Crystal & System & Theory & Result \\
\hline
[Sn(C$_6$H$_5$N$_3$)(H$_2$O)$_3$]²⁺ dissolved in water & distorted seesaw, singlet, ligand bound by 1 ring N, protonated at ring N; ligand, in any protonation state: benzotriazole & ωB97M-V/SMD//B3LYP-D4 with no outer waters & Wiberg bond order from Sn to the ligand's ring N 0.44; lowest Wiberg bond order from Sn to water 0.26; highest Wiberg bond order from Sn to water 0.35 \\
Sn(C$_6$H$_5$N$_3$)(OH)(H$_2$O)$_2$⁺ (aq) & distorted seesaw, singlet, ligand bound by 1 ring N, protonated at ring N; ligand, in any protonation state: benzotriazole & ωB97M-V/SMD//B3LYP-D4 with no outer waters & Wiberg bond order from Sn to the ligand's ring N 0.32; Wiberg bond order from Sn to hydroxide 0.68; lowest Wiberg bond order from Sn to water 0.21; highest Wiberg bond order from Sn to water 0.26 \\